Formula  Case  Theory  Result
Mg-Zr co-doped h-BN-like AlN (8.33% Mg, 8.33% Zr of cation sites), constrained to be planar  ε_xx = ε_yy = +1% referred to the wurtzite phase's (0001) plane, one SQS realization, Al40Mg4Zr4N48  r²SCAN+rVV10  mean atomic charge of Al from Bader analysis 2.52 e; mean atomic charge of Mg from Bader analysis 1.70 e; mean atomic charge of Zr from Bader analysis 2.29 e; mean atomic charge of N from Bader analysis -2.43 e
vacancy-compensated Pbcn-HfO2 containing 12.5 at.% Al and 6.25 at.% Si on a cation basis with 3.12% of its O sites empty  0 GPa, Hf26Al4Si2O62 quasirandom supercell, single configuration  r²SCAN+rVV10  mean atomic charge of Al from Bader analysis 2.60 e; mean atomic charge of Hf from Bader analysis 2.73 e; mean atomic charge of Si from Bader analysis 3.31 e; mean atomic charge of O from Bader analysis -1.42 e
Mg-W co-doped h-BN-like AlN (25% Mg, 8.33% W of cation sites), constrained to be planar  0 GPa, Al32Mg12W4N48 quasirandom supercell, single configuration  r²SCAN+rVV10  mean atomic charge of Al from Bader analysis 2.52 e; mean atomic charge of W from Bader analysis 2.51 e; mean atomic charge of Mg from Bader analysis 1.71 e; mean atomic charge of N from Bader analysis -2.31 e
ZB AlN containing 12.5% lithium and 12.5% phosphorus (cation basis)  0 GPa, Al36Li6P6N48 quasirandom supercell, single configuration  r²SCAN+rVV10  mean atomic charge of Al from Bader analysis 2.49 e; mean atomic charge of P from Bader analysis 3.44 e; mean atomic charge of Li from Bader analysis 0.87 e; mean atomic charge of N from Bader analysis -2.41 e
layered hexagonal (held flat) AlN with Zn on 8.33% of the cation sites and Sn on 8.33% of the cation sites  stress-free, one quasi-random Al40Zn4Sn4N48 cell  r²SCAN+rVV10  mean atomic charge of Al from Bader analysis 2.52 e; mean atomic charge of Zn from Bader analysis 1.15 e; mean atomic charge of Sn from Bader analysis 2.19 e; mean atomic charge of N from Bader analysis -2.38 e
NaCl-type Al0.75Sc0.25N with 2.08% Mg and 2.08% Hf substitution on the cation sublattice  0 GPa, Al34Sc12HfMgN48 quasirandom supercell, single configuration  r²SCAN+rVV10  mean atomic charge of Al from Bader analysis 2.53 e; mean atomic charge of Sc from Bader analysis 1.89 e; mean atomic charge of Mg from Bader analysis 1.71 e; mean atomic charge of Hf from Bader analysis 2.42 e; mean atomic charge of N from Bader analysis -2.35 e
Zn-Zr co-doped h-BN-like Al0.75Sc0.25N (2.08% Zn, 2.08% Zr of cation sites), constrained to be planar  0 GPa, Al34Sc12ZrZnN48 quasirandom supercell, single configuration  r²SCAN+rVV10  mean atomic charge of Al from Bader analysis 2.51 e; mean atomic charge of Sc from Bader analysis 1.88 e; mean atomic charge of Zn from Bader analysis 1.13 e; mean atomic charge of Zr from Bader analysis 2.34 e; mean atomic charge of N from Bader analysis -2.32 e
ZrO2 in the antipolar Pbca structure, dual-substituted on the cation sublattice with 12.5% Al and 6.25% Mo  0 GPa, Zr26Al4Mo2O64 quasirandom supercell, single configuration  r²SCAN+rVV10  mean atomic charge of Al from Bader analysis 2.59 e; mean atomic charge of Zr from Bader analysis 2.69 e; mean atomic charge of Mo from Bader analysis 2.83 e; mean atomic charge of O from Bader analysis -1.34 e